Task: estimate the N12 result for neutral interstitial Bi ($\mathrm{Bi_{i}}$) in Pd$_8$In$_2$Bi (P4/mmm) (33-atom cell, from the pure elements) (remark: doubtful: it includes the strain energy of another functional's geometry).
Answer: defect formation energy 0.54 eV

Q: What does r2SCAN+SOC give for a neutral Te vacancy ($\mathrm{V_{Te}}$) (site 2 of 6) in MgCd$_2$Zn$_3$Te$_6$ (Pm) (24-atom cell, from the pure elements) (remark: doubtful: it includes the strain energy of another functional's geometry)?
A: The defect formation energy is 3.32 eV.

Q: What does r²SCAN give for neutral Se on the Si site ($\mathrm{Se_{Si}}$) in Na$_2$BaSiSe$_4$ (I$\bar{4}$2m) (32-atom cell, from the pure elements)?
A: The defect formation energy is 3.42 eV.

Task: estimate the LAK result for neutral interstitial Ag ($\mathrm{Ag_{i}}$) in trisilver arsenate (P$\bar{1}$) (32-atom cell, from the pure elements) (remark: doubtful: it includes the strain energy of another functional's geometry).
Answer: defect formation energy 1.73 eV

Q: What does r2SCAN+SOC give for a neutral Ag vacancy ($\mathrm{V_{Ag}}$) in BaAgBi (P$\bar{6}$m2) (24-atom cell, from the pure elements) (remark: doubtful: it includes the strain energy of another functional's geometry)?
A: The defect formation energy is 0.25 eV.

Task: estimate the GGA-PBEsol result for a neutral C interstitial in Ta4Nb4CN3 (P3m1) (48-atom cell, from the pure elements).
Answer: defect formation energy -0.65 eV

Q: What does r²SCAN give for a neutral Mg vacancy ($\mathrm{V_{Mg}}$) in CaMgZn$_2$Al$_2$ (P$\bar{3}$m1) (36-atom cell, from the pure elements)?
A: The defect formation energy is 0.98 eV.

Task: estimate the r2SCAN+D3(BJ) result for a neutral Sc vacancy ($\mathrm{V_{Sc}}$) (4-fold site) in Ba$_2$Sc$_2$O$_5$ (Ima2) (36-atom cell, from the pure elements).
Answer: defect formation energy 12.22 eV

Task: estimate the HSE result for a neutral In vacancy ($\mathrm{V_{In}}$) in Mn$_2$Pd$_4$InSn (R$\bar{3}$m) (32-atom cell, from the pure elements) (remark: doubtful: it includes the strain energy of another functional's geometry).
Answer: defect formation energy 2.29 eV

Task: estimate the HSE result for neutral Si on the Ge site ($\mathrm{Si_{Ge}}$) (site 1 of 3) in Ge$_5$Si$_3$ (P$\bar{4}$m2) (32-atom cell, Ge-rich) (remark: doubtful: it includes the strain energy of another functional's geometry).
Answer: defect formation energy -0.03 eV

Q: What does GGA-PBEsol give for a neutral La vacancy ($\mathrm{V_{La}}$) in La$_2$Rh$_4$CuSn$_3$ (P$\bar{4}$m2) (30-atom cell, from the pure elements)?
A: The defect formation energy is 4.08 eV.

Q: What does r2SCAN+SOC give for a neutral Y vacancy in YHfGe (P4/nmm) (24-atom cell, from the pure elements) (remark: doubtful: it includes the strain energy of another functional's geometry)?
A: The defect formation energy is 3.75 eV.

Task: estimate the GGA-PBEsol result for a neutral In vacancy ($\mathrm{V_{In}}$) (next to 6 Pt) in La$_2$Pt$_3$NiIn$_2$ (P3m1) (32-atom cell, from the pure elements).
Answer: defect formation energy 2.13 eV

Q: What does optB88-vdW give for a neutral C vacancy ($\mathrm{V_{C}}$) in Y$_2$CS (R$\bar{3}$m) (28-atom cell, from the pure elements) (remark: doubtful: it includes the strain energy of another functional's geometry)?
A: The defect formation energy is 1.21 eV.

Task: estimate the PET-OMat-S (machine-learned potential) result for a neutral Cu-on-Pt antisite (4-fold site) in Ba2Pt3CuGe4 (P-4m2) (30-atom cell, from the pure elements).
Answer: defect formation energy 0.99 eV

Task: estimate the r²SCAN result for a neutral Zn-on-Ga antisite in RhZn2Ga (P63/mmc) (32-atom cell, from the pure elements).
Answer: defect formation energy 0.41 eV